We ran DD-PBE0 on HSE06 geometries on the Al–Cu complex (Al_Hf–Cu_i) in monoclinic HfO2 (P21/c) (charge +3, spin 1/2, about C1 symmetry, nucleus: Hf with 7 O at 2.01 to 2.31 Å, 2.14 Å from the atom with the most spin) (remark: the isotropic part lacks core polarization) and found that its isotropic component of the ¹⁷⁷Hf hyperfine tensor is -19.7 MHz and its dipolar ¹⁷⁷Hf hyperfine coupling constant T (A∥ = a_iso + 2T) is -0.73 MHz.